Computed values

[harmonic transition-state theory on r2SCAN+rVV10//rev-vdW-DF2] reaction (EtCp)* → CH3CH2CCHCHCHCH* on Co/Si-terminated CoSi2(110) (remark: the same calculation in rev-vdW-DF2 missed its lab check on barriers): log10(k1/s⁻¹), forward step, T = 200 °C = 6.8, log10(k1/s⁻¹), forward step, T = 300 °C = 7.8, log10(k1/s⁻¹), forward step, T = 400 °C = 8.4, log10(k_rev/s⁻¹) at 300 °C = 7.3
[harmonic transition-state theory on RPBE//rev-vdW-DF2] reaction Al(C2H5)2(dmap)* → Al(C2H5)(dmap)* + C2H5* on Al/Cu-terminated η2-CuAl(001) (axes b < c < a), dmap: 1-dimethylamino-2-propoxide (remark: the barrier may be too low, as DFT didn't follow the whole path; the barrier may be far too high, as the path may not begin at the reactant's lowest pose): log10(k1/s⁻¹), forward step, T = 200 °C = 9.2, log10(k1/s⁻¹), forward step, T = 300 °C = 10.0, log10(k1/s⁻¹), forward step, T = 400 °C = 10.5, 300 °C reverse rate constant per site at unit coverages, log10(k/s⁻¹) = 4.4, log10 of the reactive sticking probability at 300 °C = -7.2